Calculated properties

Task: estimate the r2SCAN+U result for Li$_3$Ni$_2$RuO$_6$ in #5.
Answer: density 5.27 g/cm³